compound  space group  method  result
C14H12BrClN2O4  P21  r2SCAN+rVV10  average C Bader charge 0.37 e; average H Bader charge 0.11 e; average O Bader charge -1.09 e; average N Bader charge -0.93 e; average Br Bader charge -0.09 e; average Cl Bader charge -0.28 e
Au7Zn2  P-3m1, No. 164  r2SCAN  average Au Bader charge -0.20 e; average Zn Bader charge 0.70 e
CaGa6Pt4  P-6m2, No. 187  r2SCAN  average Ca Bader charge 1.45 e; average Pt Bader charge -1.27 e; average Ga Bader charge 0.61 e
EuPd2Pt3  P6/mmm, No. 191  r2SCAN  average Eu Bader charge 1.55 e; average Pd Bader charge -0.16 e; average Pt Bader charge -0.41 e